Simulation summary

VHf2SeS5 in Cm / r2SCAN meta-GGA (remark: doubtful: it includes the strain energy of another functional's geometry) / VHf₂Se₆–VHf₂S₆ mixing energy (P3̄1m endmembers as reference): -2.298 meV/atom